Compound	Space group	Method	Result
GaSiSe	R-3m	the study of doping limits (r2SCAN+rVV10, against HSE06's band edges)	EF − EV at the p-type doping limit -0.74 eV; n-type doping limit below the conduction band minimum -0.03 eV
Ca₂YAu₂O₄Cl	P-3m1	the study of doping limits (r2SCAN, against HSE06's band edges)	EF − EV at the p-type doping limit 0.10 eV; n-type doping limit below the conduction band minimum 2.61 eV
RbKNb₂O₆	P4/mmm	the study of doping limits (r2SCAN, against HSE06's band edges)	EF − EV at the p-type doping limit 0.69 eV
AgGaGe₂O₆	C2/c	the study of doping limits (r2SCAN, against HSE06's band edges)	EF − EV at the p-type doping limit 1.01 eV
BiIn₂AsS₂	P3m1	the study of doping limits (r2SCAN+rVV10, against HSE06's band edges)	EF − EV at the p-type doping limit -0.16 eV; n-type doping limit below the conduction band minimum 0.25 eV
Cs₂NdTbTe₄	P2/m	the study of doping limits (r2SCAN, against HSE06's band edges)	EF − EV at the p-type doping limit -0.47 eV; n-type doping limit below the conduction band minimum -0.96 eV
Zn8P2SeS3Br2	P-4	the study of doping limits (r2SCAN, against HSE06's band edges)	EF − EV at the p-type doping limit 1.13 eV; n-type doping limit below the conduction band minimum 1.10 eV; doping limit (lesser of n-type and p-type) 1.10 eV
Be₃ScN₃	P6₃/mmc	the study of doping limits (r2SCAN, against HSE06's band edges)	EF − EV at the p-type doping limit 0.94 eV; n-type doping limit below the conduction band minimum -0.26 eV; max(n-type doping limit below CBM, p-type doping limit above VBM) 0.94 eV